The neutral Te vacancy (V_Te) (site 1 of 2) in 3R-MoTe2 (36-site supercell) was studied in r2SCAN+rVV10, where its mean outward shift of the defect site's first shell of neighbours equals -0.067 Å and its largest shift of a host atom equals 0.160 Å.

A neutral Al-on-Ag antisite defect (Al_Ag) in AgAl3 (space group Cmmm) (32-site supercell) was studied in PBEsol, where its mean outward shift of the defect site's first shell of neighbours equals -0.003 Å and its largest shift of a host atom equals 0.067 Å.